Calculated properties

| crystal | space group | system | functional | result |
|---|---|---|---|---|
| Hf-Ti-Ru compound Hf2TiRu | P4/mmm | - | r²SCAN | density 11.50 g/cm³; mean distance to the nearest neighbour 2.834 Å; lattice constant a 3.224 Å; lattice constant c 7.030 Å; mean distance from the Ti site to its 14 nearest neighbours 3.124 Å |
| MnFeGe | Pmmn | +1.6% biaxial strain in the (001) plane | LDA | magnetic moment 1.5 μB/atom |
| ordered Ta0.5Nb0.5N | P-3m1 | - | AM05 | density of states within about 0.4 eV of the Fermi level 0.271 states/eV per atom |
| rock-salt scandium mononitride | Fm-3m | -0.5% isotropic strain within the (001) plane | r²SCAN | lowest optical phonon at the zone centre (negative if imaginary) 293.9 cm⁻¹ |